Simulation summary

## hexagonal La2O3 (space group P-3m1), Al on La's site next to Ge on La's site, charge -1, C1 but nearly Cs symmetry
HSE06 at r2SCAN's lattice results
mean distance from Al to 4 O neighbours (for the defect's Al): 1.797 Å

## bixbyite yttrium(III) oxide, Al substitutional on Y paired with a Zr substitutional on Y, C1-symmetric defect with net charge +2
HSE06 at r2SCAN's lattice results
mean distance from Al to 4 O neighbours (for the defect's Al): 1.856 Å